Calculated properties

cobalt in P6_3/mmc, #194, unsupported (0001) film with a thickness of 0.79 nm, made, 4 layers of atoms, upper face decorated with ordered hydrogen adatoms (9.6 nm⁻²), J ∥ [11-20], T = 300 K | PBEsol (remark: not checked against measurements; for the clean film: a lower magnetic state may have been missed) | G_bal/G_bal,clean along the same crystal direction 0.842
ferroelectric orthorhombic hafnia, F replacing O adjacent to Sr replacing Hf, charge 0, spin 1/2, on the O site with 3 Hf at a mean 2.10 Å, about C1 symmetry, nucleus: O with 3 Hf at 2.03 to 2.14 Å, 4.54 Å from the atom with the most spin | HSE06 (remark: this charge is never the stable one; the electron may be partly the host's own) | isotropic ¹⁷O hyperfine constant A_iso -2.38 MHz | anisotropic part b of the ¹⁷O hyperfine interaction (A∥ = a_iso + 2b) -2.58 MHz | C_Q(¹⁷O) 1.58 MHz | asymmetry parameter of the electric-field-gradient (EFG) tensor 0.64 | Voronoi atomic spin population ρ 0.014 electrons | PAW-sphere p spin population of the atom 0.012 electrons
oxygen vacancy (V_O) in amorphous indium zinc oxide with In:Zn = 5:1, 21 potential electron traps sampled, Fermi level at the conduction band bottom | DD-PBE0 (remark: a learned potential made the glass; not checked against measurements) | fraction of sites with stable charge state +2 81 % | fraction of sites with stable charge state 0 19 %
amorphous In-Zn oxide (In:Zn = 2:1), In atom (bonded to 5 O; to 4 O without the defect; 3.18 Å from the defect) at an O vacancy (charge +2; the missing O was bonded to 3 In; nearest metals In at 2.4 Å, In at 2.5 Å, Zn at 2.8 Å, In at 3.2 Å and In at 3.4 Å) | r²SCAN (remark: not checked against measurements; a learned potential made the glass; without the cell's charged background, about 0.2 eV higher per unit of positive charge; with the core hole its sign may differ) | In 1s binding energy shift without final-state effects, relative to the In average in the defect-free film 0.60 eV | initial-state In 1s core-level binding energy shift relative to the same atom in the defect-free structure 0.45 eV
amorphous In-Ga-O with In:Ga = 1:5, Ga atom (bonded to 5 O; 2.47 Å from the defect) at interstitial H (charge +1; as a hydroxyl; nearest metals Ga at 2.3 Å, Ga at 2.5 Å, Ga at 2.5 Å, Ga at 2.7 Å and Ga at 3.2 Å) | r²SCAN (remark: not checked against measurements; a learned potential made the glass; without the cell's charged background, about 0.2 eV higher per unit of positive charge; with the core hole its sign may differ) | Ga 1s binding energy shift without final-state effects, relative to the Ga average in the defect-free film -0.12 eV | initial-state Ga 1s core-level binding energy shift relative to the same atom in the defect-free structure 0.20 eV
a-InGaZnO4 (cooling rate 3 K/ps), O atom (bonded to 2 In and 1 Ga at 1.81 to 2.10 Å), defect-free, melt-quenched sample 6 | HSE06 on r2SCAN geometries (remark: such values missed their lab check; a learned potential made the glass) | ¹⁷O QCC (C_Q) 6.17 MHz
hydroxylated anatase TiO2(001) surface (4.7 terminal OH/nm²), C atom (in C11H24N3Zr; bonded to H, 2 C and Zr; one of 5 alike) of reacted ZrCp(NMe2)3 (turned into C11H24N3Zr (with H from the slab, on O)), coverage 0.78 × 10¹⁴ cm⁻² | PBEsol ΔSCF on r2SCAN+rVV10 geometries (remark: its lab check passed, but had no case like this; the real surface's full reconstruction is left out; other products may be lower) | C 1s core-level binding energy (CLBE, from the surface's pre-adsorption vacuum level, aligned to one measured peak) 289.76 eV
amorphous In-Ga-O with In:Ga = 1:2, Ga atom (with a share of the trapped electrons; neighbours O at 1.88, 1.90 and 1.92 Å; nearest metal In at 2.60 Å; 2.47 Å from the defect) at interstitial H (charge -1; as a hydroxyl; nearest metals Ga at 2.5 Å, Ga at 2.6 Å, In at 2.8 Å, In at 3.0 Å and In at 3.1 Å) | r²SCAN (remark: not checked against measurements; a learned potential made the glass; metals trap two of the electrons, and in HSE06 such forms are almost never as stable as charge +1; includes a lasting rearrangement of the glass; without the cell's charged background, about 0.2 eV higher per unit of positive charge; with the core hole its sign may differ) | Ga 1s binding energy shift without final-state effects, relative to the Ga average in the defect-free film 0.45 eV | initial-state Ga 1s core-level binding energy shift relative to the same atom in the defect-free structure 0.51 eV